Calculated properties

amorphous Al2O3 with 7.2 F per nm², reaction Al* + 3 F* + 3 HCl(g) → Al vacancy + AlCl3(g) + 3 HF(g) at a top Al atom (originally bonded to 2 O and 2 F), 1.11 nm² cell
functional: RPBE//r2SCAN+rVV10
remark: r2SCAN+rVV10 missed its lab check on which materials etch; one patch of a glass that a learned potential made; the surface is metastable, as it has a lower form
overall reaction energy per atom removed: 2.37 eV

Ag at the (101̄2)[12̄10] symmetric tilt grain boundary of hcp Ru, Ru-site substitution, d = 2.9 Å from the GB plane, GB area per solute 0.69 nm²
functional: DFT-r2SCAN
remark: this method missed its lab check
segregation energy from a substitutional site in bulk Ru (negative if bound): -0.16 eV

methylated amorphous SiO2 (a model of SiOCH), with 2.8 Si-CH3 and 1.4 OH per nm², reaction MeSH → SMe* + H* (by S-H scission, opening one of the surface's Si-O bonds; MeSH = methanethiol), 1.45 nm² cell, gas at 10 Pa
functional: transition-state theory on optB88-vdW//r2SCAN+rVV10
remark: r2SCAN+rVV10 missed its lab check on sticking probabilities; one patch of a glass that a learned potential made; the slab may have a lower form
Arrhenius activation energy of the reaction from the adsorbed state (250 °C): 1.45 eV
log10 of the rate constant of the reaction from the adsorbed state in s⁻¹ (250 °C): -2.5
log10 of the reverse rate constant in s⁻¹ (250 °C): 3.9
log10 of the forward rate per site in s⁻¹, ignoring the reverse reaction (250 °C): -8.3

NH₂⁺ + VO(NH₂)₂ + 2e⁻ fragmentation channel of gas-phase VO(NH₂)₃ under electron impact
functional: PBE0-D3(BJ)//ωB97X-D3(BJ)
remark: not checked against measurements
thermochemical threshold energy at 0 K: 14.07 eV